Simulation summary

According to r2SCAN+rVV10 with HSE06 band edges, a F vacancy in SnF4 (space group I4/mmm) (4e (0, 0, 0.25)) has a ZPL energy for hole capture by the 0 charge state of 4.39 eV, a Franck–Condon relaxation energy on hole trapping by the 0 charge state of 1.44 eV, a mean phonon energy ħω for hole capture at q = 0 of 64 meV, a S (Huang–Rhys, lower bound) for h⁺ capture at q = 0 of 22.6, a classical barrier for nonradiative hole capture in charge state 0 of 1.51 eV and an emission peak energy for radiative hole capture in charge state 0 of 2.95 eV.
At the r²SCAN level, La2O2Te (space group I4/mmm) shows a formation enthalpy of -3.3 eV per atom.
According to r2SCAN with HSE06 band edges, a Hf vacancy in Hf2N2S (space group P-3m1) has a zero-phonon transition energy for electron capture by the q = -3 defect of 0.94 eV, a Franck–Condon relaxation energy on electron trapping by the -3 charge state of 0.61 eV, an average vibrational quantum for electron capture by a centre of charge -3 of 43 meV, a Huang–Rhys factor S (lower bound, electron capture, q = -3) of 14.1 and a classical energy barrier to non-radiative electron capture by the defect in charge state -3 of 0.05 eV.
At the r2SCAN+rVV10 level, the (010) facet of stibioclaudetite (SbAsO3) (AsO-terminated, with SbO beneath) shows an energy per unit area to cleave the crystal of 25.0 meV/Å^2 and a tensile surface stress τ averaged over in-plane directions of 0.0 N/m.